Calculated properties

| Compound | Symmetry | Functional | Rigidity modulus [GPa] | Young's modulus [GPa] |
|---|---|---|---|---|
| Na2Ta5N8 (sodium tantalum nitride) | P2/c, monoclinic | r2SCAN | 114 | 280 |
| beta-CuI | P-3m1, trigonal | r2SCAN | 8 | 22 |
| PdSb18Te9 | P2/m, monoclinic | r2SCAN+rVV10 | 20 | 50 |
| Ga33O47 | Pm | r2SCAN | 71 | 185 |
| Mg13NbV6F40 (magnesium niobium vanadium fluoride) | Pmmm, orthorhombic | r2SCAN+U | 37 | 100 |
| YBi11W4Te4O42 | P1, triclinic | r2SCAN+U | 56 | 139 |
| Kurrol's salt (NaPO3) | P21/c | r2SCAN | 24 | 59 |
| BaFeN2 (barium iron nitride) | Cmce, orthorhombic | r2SCAN | 25 | 68 |